Calculated properties

According to r²SCAN, BaRh₅As₂ (barium rhodium arsenide) [Immm] has an average QTAIM atomic volume of Ba of 22.7 Å3, an average QTAIM atomic volume of Rh of 17.4 Å3 and an average QTAIM atomic volume of As of 14.8 Å3. At the r²SCAN level, BaCa2MgIn4 [R-3m] shows a 400–700 nm absorption cross section per volume of a sphere in water in the small-particle limit of 24 μm²/μm³ and a 700–1350 nm absorption cross section per volume of a sphere in water in the small-particle limit of 3.8 μm²/μm³.